DFT results

[DD-RSH-CAM] cubic La2O3, N_i (remark: a lower state may be missing; a further charge may be stable; this method missed its lab check): highest stable charge state = 3 e, lowest charge state that is stable = -3 e
[ωB97X-D3(BJ)] product complex of the gas-phase ligand exchange Ti(N(CH3)2)2Cl2 + AlCl3 → Ti(N(CH3)2)Cl3 + Al(N(CH3)2)Cl2, multiplicity: singlet: d(Ti–N) for the bond broken by the reaction = 2.09 Å, Mayer bond order (MBO) of the Ti–N bond cleaved during the reaction = 0.62, d(Al–Cl) for the bond broken by the reaction = 2.17 Å, Mayer bond order (MBO) of the Al–Cl bond cleaved during the reaction = 0.84, Ti–Cl separation for the bond created by the reaction = 2.65 Å, MBO of the Ti–Cl bond that forms in the reaction = 0.47